DFT results

Within LAK on r2SCAN geometries, an O atom (bonded to 2 Ga and 1 Zn; 3.63 Å from the defect) at an O vacancy holding two H (charge +2; as one H on metal and a hydroxyl; the missing O was bonded to 2 Ga and 1 Zn; nearest metals Ga at 1.7 Å, Zn at 2.0 Å, Ga at 2.5 Å, Zn at 2.9 Å and Ga at 3.1 Å) in amorphous gallium-zinc oxide (2:1 Ga:Zn) (remark: such values missed their lab check; a learned potential made the glass; includes a lasting rearrangement of the glass) is found to have a ¹⁷O quadrupole coupling constant (C_Q) of 5.67 MHz. An O atom (bonded to 2 In and 1 Ga at 1.81 to 2.25 Å) in amorphous indium-gallium oxide (2:1 In:Ga) (defect-free, quenched sample 6) was studied in LAK on r2SCAN geometries (remark: such values missed their lab check; a learned potential made the glass), where its ¹⁷O quadrupole coupling constant (C_Q) equals -5.35 MHz. Within DFT (r2SCAN), an O atom (bonded to 1 In and 2 Ga; 3.17 Å from the defect) at interstitial H (charge -1; as H on metal; nearest metals Ga at 1.6 Å, In at 1.9 Å, Ga at 2.9 Å, Ga at 3.3 Å and In at 3.6 Å) in amorphous In-Ga oxide (In:Ga = 1:2) (remark: such values missed their lab check; a learned potential made the glass; usually not the lowest form at this charge; the sign means little, as η is near 1) is found to have a ¹⁷O quadrupole coupling constant (C_Q) of -3.78 MHz and an EFG tensor asymmetry of 0.96. An O atom (bonded to 2 Ga and 1 Zn; 3.59 Å from the defect) at interstitial H (charge -1; as a hydroxyl; nearest metals In at 2.3 Å, Ga at 2.5 Å, Ga at 2.6 Å, Ga at 2.7 Å and Zn at 3.0 Å) in a-InGaZnO (In:Ga:Zn = 2:3:1) was studied in DFT (r2SCAN) (remark: such values missed their lab check; a learned potential made the glass; metals trap two of the electrons, and in HSE06 such forms are almost never as stable as charge +1; includes a lasting rearrangement of the glass), where its ¹⁷O quadrupole coupling constant (C_Q) equals 6.79 MHz and its EFG tensor asymmetry equals 0.37. An O atom (bonded to 1 In, 1 Ga and 1 Zn; to 1 In, 1 Ga and 2 Zn without the defect; 1.85 Å from the defect) at interstitial H (charge +1; as a hydroxyl; nearest metals Zn at 2.4 Å, In at 2.6 Å, Zn at 2.8 Å, Ga at 3.2 Å and Ga at 3.4 Å) in a-InGaZnO (In:Ga:Zn = 3:2:1) was studied in DFT (r2SCAN) (remark: such values missed their lab check; a learned potential made the glass), where its ¹⁷O quadrupole coupling constant (C_Q) equals 4.03 MHz and its EFG tensor asymmetry equals 0.14. Within LAK on r2SCAN geometries, an O atom (bonded to 3 Ga; 2.97 Å from the defect) at an O vacancy (charge +2; the missing O was bonded to 1 In and 2 Ga; nearest metals Ga at 2.1 Å, In at 2.3 Å, Ga at 3.1 Å, Ga at 3.5 Å and In at 3.6 Å) in amorphous indium-gallium oxide (1:5 In:Ga) (remark: such values missed their lab check; a learned potential made the glass) is found to have a ¹⁷O quadrupole coupling constant (C_Q) of 5.96 MHz. An O atom (bonded to 3 Ga; 3.02 Å from the defect) (the lower in coupling of 2 such) at an O vacancy with one H 2.0 Å away (charge -1; as H on metal; the missing O was bonded to 3 Ga; the metals nearest to the vacant site are Ga at 1.2 Å, Ga at 1.5 Å, Ga at 2.9 Å, Ga at 3.3 Å and Ga at 3.5 Å) in amorphous gallium-zinc oxide (5:1 Ga:Zn) was studied in DFT (r2SCAN) (remark: such values missed their lab check; a learned potential made the glass; metals trap two of the electrons; includes a lasting rearrangement of the glass), where its ¹⁷O quadrupole coupling constant (C_Q) equals 5.49 MHz and its EFG tensor asymmetry equals 0.42. Within HSE06 on r2SCAN geometries, an O atom (bonded to 2 Ga and 1 Zn; 3.35 Å from the defect) at interstitial H (charge +1; as a hydroxyl; nearest metals Ga at 2.4 Å, Zn at 2.7 Å, Ga at 2.8 Å, Zn at 2.8 Å and Ga at 3.4 Å) in amorphous gallium-zinc oxide (1:1 Ga:Zn) (remark: such values missed their lab check; a learned potential made the glass; the sign means little, as η is near 1) is found to have a ¹⁷O quadrupole coupling constant (C_Q) of -4.57 MHz.